First-principles data

formula  system  method  remark  equilibrium charge state with E$_F$ = E$_{VBM}$ of ZnO [e]  stable charge state at the CBM of ZnO [e]
oxygen vacancy (V_O) close to the interface of ZnO(11-20) with amorphous Al$_2$O$_3$  distance from interface 1 into ZnO = 5.5 Å, 4 bonds to Zn  HISS  one site in one model; shallow levels aren't counted  2  0.00